formula & space group & method & formation enthalpy [eV per atom] \\
\hline
LaRhNiP2 & I-4m2 & HSE06 & -1.1 \\